First-principles data

* tetragonal MgB₂O₄ in I4̄: PBE density 3.07 g/cm³, cohesive energy 6.28 eV/atom
* trigonal SrMg₂N₂ in P3̄m1: r²SCAN density 3.80 g/cm³, energy above competing phases -30 meV/atom, cohesive energy 3.83 eV/atom
* trigonal LiNb₂O₄ in P3̄m1: r²SCAN density 5.58 g/cm³, energy above competing phases 153 meV/atom, cohesive energy 6.22 eV/atom, states at Fermi level 0.38 per eV per atom
* tetragonal LaSi₂ in P4₂/mmc: r²SCAN density 4.97 g/cm³, energy above competing phases 16 meV/atom, states at Fermi level 0.49 per eV per atom; vs lab value: LaSi2 (α-ThSi2 type, I41/amd): density 5.05 g/cm³
* RaBr2 in Pnma: r2SCAN+rVV10 density 5.95 g/cm³, cohesive energy 4.06 eV/atom; vs lab value: density 5.79 g/cm³
* vacancy-ordered double perovskite Rb₂SnBr₆ in Fm3̄m: PBE density 3.83 g/cm³, energy above competing phases -48 meV/atom, cohesive energy 2.66 eV/atom
* Cr₂AlC MAX phase in P6₃/mmc: PBE density 5.32 g/cm³, energy above competing phases -58 meV/atom, cohesive energy 5.07 eV/atom, states at Fermi level 0.67 per eV per atom; vs lab value: density 5.24 g/cm³ (theoretical (X-ray) density)
* monoclinic Al(OH)₃ in Cc: r2SCAN+D4 density 2.77 g/cm³; vs lab value: Al(OH)3 (hexagonal AH3): density 2.42 g/cm³
* braggite PdPt₃S₄: r2SCAN+rVV10 density 9.94 g/cm³, energy above competing phases 12 meV/atom, cohesive energy 4.88 eV/atom
* tetragonal UMoIr₆ in P4/mmm: r²SCAN density 19.95 g/cm³, energy above competing phases 82 meV/atom, cohesive energy 7.16 eV/atom, states at Fermi level 0.81 per eV per atom
* hexagonal MgV₂B₆ in P6/mmm: r²SCAN density 4.32 g/cm³, cohesive energy 5.91 eV/atom, states at Fermi level 0.25 per eV per atom
* cubic IrPb₂ in Fm3̄m: r²SCAN density 13.81 g/cm³, energy above competing phases 90 meV/atom, cohesive energy 4.16 eV/atom, states at Fermi level 0.38 per eV per atom
* La2W2C3 in C2/m: r²SCAN density 9.61 g/cm³, cohesive energy 6.90 eV/atom, states at Fermi level 0.57 per eV per atom
* YSe2 in P21/c: r²SCAN density 5.88 g/cm³, energy above competing phases 24 meV/atom, cohesive energy 4.87 eV/atom
* MnAg7O2 in R-3m: r²SCAN density 9.18 g/cm³, energy above competing phases 31 meV/atom, cohesive energy 3.47 eV/atom, states at Fermi level 0.31 per eV per atom
* rhombohedral TbPt₃Ge₄ in R3̄m: r²SCAN density 11.48 g/cm³, energy above competing phases 83 meV/atom, states at Fermi level 0.23 per eV per atom